formula	space group	system	method	remark	result
bond scission of adsorbed OOH that gives OH* and O* on iridium (111)	-	-	harmonic transition-state theory on rev-vdW-DF2	this method missed its lab check on barriers; no saddle was found on the path	log10 of the backward rate constant in s⁻¹ (300 °C, per site at unit coverages) -8.1
clean Pt(111) surface	-	reaction [C5H6O2]H* + MoCl5 → [C5H6O2]MoCl4* + HCl at a full inhibitor layer of acetylacetone (enol) (bound by Hacac → C5H7O2* + ½ H2; 2.4 per nm²), cell footprint 1.67 nm²	optB88-vdW//r2SCAN+rVV10	not checked against measurements	transition-state energy (relative to the separated reactants) -0.11 eV; activation barrier (from the adsorbed state) 0.79 eV; reaction energy (from the separated reactants to the adsorbed products) -0.55 eV; reaction energy (from the separated reactants to the separated products) -0.08 eV
amorphous ZrO2 MIM capacitor with Pt(111) electrodes	-	model's 14 Pt atoms bonded to nine Pt and one Zr in the electrode in a stack	PBEsol on r2SCAN geometries	atoms' shifts narrowly missed their lab check; one small model of the interface	mean initial-state Pt 4f binding-energy shift (relative to the mean line inside the electrode) -0.40 eV; lowest initial-state Pt 4f binding-energy shift (relative to the mean line inside the electrode) -0.47 eV; highest initial-state Pt 4f binding-energy shift (relative to the mean line inside the electrode) -0.24 eV
TiN	Fm-3m	Mo migration by the vacancy mechanism, on Ti's site, paired with a vacancy of Ti	RPBE on r2SCAN geometries	not checked against measurements; activation energies built on it missed their lab check	migration barrier (in all three dimensions) 3.93 eV; top of the highest hop in which the guest moves (above the lowest guest-vacancy pair) 3.93 eV
the gas-phase dissociative ionization e⁻ + MeNH2 → NHMe⁺ (rearranged) + H + 2 e⁻	-	parent molecule: methylamine	CCSD(T)//ωB97X-D3(BJ)	-	thermochemical threshold energy at 0 K 10.16 eV
gas-phase dissociation GaHMeCl⁻ → GaHMe⁻ + Cl	-	-	ωB97M-V//ωB97X-D3(BJ)	not checked against measurements	dissociation energy at 0 K 4.14 eV
one Mn atom on free-standing monolayer 1H-WS2 with two neighbouring S vacancies in the upper face	-	-	r2SCAN+rVV10	not checked against measurements; assumes that the spin changes freely	barrier to pass through the sheet from where it lands (from above) 4.11 eV; barrier to pass through the sheet from where it lands (from below) 2.38 eV
rearranged NH2/NH-functionalized a-Si3N4 surface	-	one impact of a neutral 25 eV Ar atom, incident along the normal, aimed at a point 0.1 Å from the middle of the widest gap between the top atoms, on a line that passes 1.87 Å from H 2.1 Å below the top and 0.54 Å from N 3.1 Å below the top, slab at 0 K, depths below the host's highest atom, negative above it	r2SCAN molecular dynamics	the total energy wasn't well conserved; one trajectory, not a mean; a learned potential made the glass	kinetic energy of the slab (at 338.8 fs) 4.95 eV
low-density amorphous InGaZnO4 (5.24 g/cm³)	-	O atom (bonded to 1 Ga and 2 Zn at 1.83 to 1.95 Å), no defects, quench #8	r2SCAN with semicore states	such values missed their lab check; a learned potential made the glass	quadrupole coupling C_Q of ¹⁷O 5.72 MHz
the reaction Ru(C2H5)Cp(CO)2* → Ru(CH3CH)Cp(CO)2* + H* on Ru(0001) precovered with 5.0 O per nm²	-	1.59 nm² cell	rev-vdW-DF2	this method missed its lab check on clean surfaces' barriers	activation barrier from the adsorbed reactant 0.43 eV; energy of the transition state relative to the gas-phase reactant -1.75 eV; energy of the transition state less that on the clean surface, both relative to the gas 0.77 eV
gas-phase dissociation Zr(NH2)(NMe2)2 → Zr(NH2)(NMe2) + NMe2	-	-	PBE0-D3(BJ)//ωB97X-D3(BJ)	not checked against measurements; a ground state's spin is unsure	bond dissociation energy at 0 K 3.91 eV
clean Mo(110) surface	-	MoO2Br2 adsorbed, 1.12 nm² surface unit cell, gas-phase pressure of 10 Pa	transition-state theory on r2SCAN+rVV10	the adsorbed molecule has a nearly broken bond	log10 of the equilibrium fractional coverage by the intact molecule, ignoring reactions (250 °C) 0.0
quartz (silica)	P3221, No. 154	Ga incorporated on the Si sublattice, M_tot = 2 μ_B at q = +1, M_tot = 1 μ_B at q = 0, metastable state at q = 0	DD-r2SCAN	such values missed their lab check	relaxation energy (charge +1, from the geometry of charge 0) 1.47 eV; Huang Rhys factor (charge +1, from the geometry of charge 0) 32; effective phonon energy (charge +1, along the +1/0 configuration coordinate) 38 meV; relaxation energy (charge 0, from the geometry of charge +1) 1.72 eV; Huang Rhys factor (charge 0, from the geometry of charge +1) 31; effective phonon energy (charge 0, along the +1/0 configuration coordinate) 49 meV
hydroxylated monoclinic HfO2(-111), with 2.3 terminal OH and 2.3 bridging OH per nm²	-	Ru atom (in C7H9Ru; bonded to 5 C, and to 3 O and Hf of the surface) of the adsorbed product of the step O-H* + Ru(EtCp)(dmpd) → O-Ru(EtCp)* + Hdmpd (dmpd = 2,4-dimethylpentadienyl), coverage 0.76 per nm²	PBEsol ΔSCF on r2SCAN+rVV10 geometries	not checked against measurements; the product may have lower forms; less sure for a transition metal in a compound	core-level Ru 3d5/2 binding-energy shift (relative to Ru bonded to 10 C in gaseous Ru(EtCp)(dmpd)) 0.12 eV
tetragonal pentamolybdenum trisilicide	I4/mcm, No. 140	native Mo interstitial	r2SCAN + transition-state theory with r2SCAN vibrations	this method missed its lab check on diffusion in compounds; its lowest form is Mo on Si's site plus Si interstitial	log10 of the defect's own diffusion coefficient in cm²/s at 300 °C (along c) -15.0
bare Cu(111) versus methylated amorphous SiO2 (a model of SiOCH), with 2.8 Si-CH3 and 1.4 OH per nm²	-	initial uptake of tricarbonyl(2,3-dimethylbutadiene)ruthenium after the inhibitor acetic acid (100 Pa; a full layer wherever it stays), precursor at 10 Pa	transition-state theory on rev-vdW-DF2//r2SCAN+rVV10 (no better than guessing on published processes)	this method missed its lab check on sticking probabilities; first steps on ideal surfaces, not a film's selectivity; one patch of a glass that a learned potential made; the slab may have a lower form; this approach missed its lab check on selectivity; uptake on Cu(111) is rough; uptake on SiOCH may be too high	log10 of the uptake rate on Cu(111) over that on SiOCH (150 °C) -7.6; log10 of the uptake rate on Cu(111) over that on SiOCH (250 °C) -6.5